According to r2SCAN meta-GGA, a Ga atom (bonded to 4 O; 3.94 Å from the defect) (the higher in shift of 2 such) at interstitial H (charge +1; as a hydroxyl; nearest metals Zn at 2.7 Å, Zn at 2.7 Å, Zn at 2.7 Å, Zn at 3.5 Å and In at 3.8 Å) in amorphous InGaZnO4 of low density (5.24 g/cm³) (remark: not checked against measurements; a learned potential made the glass; without the cell's charged background, about 0.2 eV higher per unit of positive charge; with the core hole its sign may differ) has a ΔEB(Ga 1s, initial state) with respect to the pristine-film Ga average of 0.23 eV and an initial-state Ga 1s core-level binding energy shift relative to the same atom in the defect-free structure of 0.06 eV.